Simulation summary

Zn3HfS5 (space group Pnma, #62), without spin polarization
functional: r²SCAN+rVV10
density: 4.91 g/cm³
cohesive energy: 4.23 eV/atom

MnTi2GeO6 (space group P1, #1)
functional: r²SCAN+U
density: 5.02 g/cm³
energy above competing phases: 155 meV/atom

GeTaWS7 (space group P2/m, #10)
functional: r²SCAN+rVV10
density: 5.32 g/cm³
energy above competing phases: 45 meV/atom
cohesive energy: 4.97 eV/atom
states at Fermi level: 0.03 per eV per atom

ScGaTiO5 (space group P212121), no spin
functional: r²SCAN+U
density: 4.49 g/cm³

YScTi2Fe6Al2 (space group Pm, #6)
functional: r²SCAN
density: 5.62 g/cm³
energy above competing phases: 113 meV/atom
cohesive energy: 4.59 eV/atom
states at Fermi level: 0.51 per eV per atom

Li2Zn3P2H2 (space group R-3m, #166)
functional: r²SCAN
density: 3.00 g/cm³
energy above competing phases: 142 meV/atom
cohesive energy: 2.41 eV/atom

orthorhombic Bi2Se3
functional: r²SCAN+D4
density: 7.56 g/cm³
energy above competing phases: 12 meV/atom
experiment: Bi2Se3 (R-3m): density = 7.27 g/cm³ (solid at its melting point)

CuAl2VN4 (space group I-42m, #121)
functional: r²SCAN
density: 4.37 g/cm³
cohesive energy: 5.38 eV/atom

Zn2CrS4 (space group Cm, #8)
functional: r²SCAN+rVV10
density: 3.93 g/cm³
energy above competing phases: 67 meV/atom
cohesive energy: 3.66 eV/atom
states at Fermi level: 0.06 per eV per atom

Zr9CoPd8CuPb9 (space group I-4m2, #119)
functional: r²SCAN
density: 10.09 g/cm³
cohesive energy: 4.73 eV/atom
states at Fermi level: 0.199 per eV per atom

TiAsO3 (space group P21/c)
functional: r²SCAN+U+rVV10
density: 4.31 g/cm³
energy above competing phases: 75 meV/atom
states at Fermi level: 0.03 per eV per atom

AuSbF2 (space group Cmcm, #63)
functional: r²SCAN
density: 7.16 g/cm³
energy above competing phases: 205 meV/atom
cohesive energy: 3.39 eV/atom

Ni2AlZr2N5 (space group P3m1, #156)
functional: r²SCAN
density: 5.04 g/cm³
energy above competing phases: 306 meV/atom
cohesive energy: 5.69 eV/atom

Cu2Au4O3 (space group P42/nnm)
functional: r²SCAN
density: 11.20 g/cm³
energy above competing phases: 250 meV/atom
cohesive energy: 3.47 eV/atom

Mn2FeAlO6 (space group R3, #146)
functional: r²SCAN+U
density: 4.91 g/cm³
energy above competing phases: 56 meV/atom

Ag2ZnCoS3 (space group P1, #1)
functional: r²SCAN+rVV10
density: 6.23 g/cm³
energy above competing phases: 118 meV/atom
cohesive energy: 3.57 eV/atom
states at Fermi level: 0.18 per eV per atom